Calculated properties

## Mn2Pt9Sn in P4/mmm
DFT-r2SCAN results
states at the Fermi level per eV per atom of its element (Mn 3d): 0.22
states at the Fermi level per eV per atom of its element (Pt 5d): 0.74
states at the Fermi level per eV per atom of its element (Sn 5s): 0.080
states at the Fermi level per eV per atom of its element (Sn 5p): 0.14

## ordered Sr0.5Ca0.5RhIn2 in Amm2
DFT-r2SCAN results
field gradient Vzz (Sr): 5.03 ×10²¹ V/m²
field gradient's asymmetry (Sr): 0.83
quadrupole coupling size (Sr): 37.1 MHz
highest NQR line (Sr): 5.82 MHz
field gradient Vzz (Ca): -2.97 ×10²¹ V/m²
field gradient's asymmetry (Ca): 0.85